crystal, case, functional, remark, shortest bond length C-C [Å], longest bond length C-C [Å], bond length C-Ru [Å], height above the adsorbate-free surface's top heavy atom [Å]
buckled-dimer Si0.5Ge0.5(100)p(2×2) surface without adsorbates, "C atom (bonded to 3 C and Ru) of intact adsorbed Ru(EtCp)2, θ = 0.82 nm⁻²", r2SCAN+rVV10, "one random arrangement of the alloy; partly dissociated, with a bond stretched by over 18%", 1.42, 1.50, 2.29, 2.0